Calculations on cubic Ti3AlN in Pm-3m with r²SCAN yield an E_form of -1.05 eV/atom.
With r²SCAN, we obtain for tetragonal CoPt4Ni3 in P4mm (remark: doubtful: it includes the strain energy of another functional's geometry) an E_form of -0.07 eV/atom.
With PET-MAD-S 1.6 (machine-learned potential), we obtain for trigonal MoZr2N3 in P-3m1 an E_form of -1.39 eV/atom.
With GGA-PBE, we obtain for tetragonal YCuAs2 in P4/nmm an E_form of -0.83 eV/atom.
With WC, we obtain for monoclinic IrNi3Ge4 in P2_1/m (remark: doubtful: it includes the strain energy of another functional's geometry) an E_form of -0.36 eV/atom.
Calculations on cubic KLaHf2O6 in Fm-3m with PW91 (remark: doubtful: it includes the strain energy of another functional's geometry) yield an E_form of -3.19 eV/atom.
Calculations on tetragonal CoCuAl in I4mm with PET-OMat-S (machine-learned potential) yield an E_form of -0.21 eV/atom.
With GGA-PBE, we obtain for rhombohedral ZnSnBi2 in R3m an E_form of 0.13 eV/atom.
Calculations on trigonal Ni3Ag2Cu3Pd4 in P3m1 with vdW-DF-C09 (remark: doubtful: it includes the strain energy of another functional's geometry) yield an E_form of 0.07 eV/atom.
With GGA-PBE, we obtain for InGa2AlO6 in R3 an E_form of -2.02 eV/atom.
With RPBE, we obtain for Sb2Sr2CaCu2O8 in I4/mmm (remark: doubtful: it includes the strain energy of another functional's geometry) an E_form of -1.46 eV/atom.
Calculations on trigonal Pd3AgCuIn in P3m1 with GGA-PBE (remark: doubtful: it includes the strain energy of another functional's geometry) yield an E_form of -0.24 eV/atom.
Calculations on orthorhombic AuCuSn2 in Pmma with PBE+rVV10L (remark: doubtful: it includes the strain energy of another functional's geometry) yield an E_form of -0.11 eV/atom.
With SevenNet-0 (machine-learned potential), we obtain for cubic Ge5SiN8 in F-43m an E_form of -0.13 eV/atom.
With GGA-PBE, we obtain for orthorhombic MoVC2 in Pmma an E_form of -0.11 eV/atom.
With RPBE, we obtain for NaLiTa2O6 in R3 (remark: doubtful: it includes the strain energy of another functional's geometry) an E_form of -2.52 eV/atom.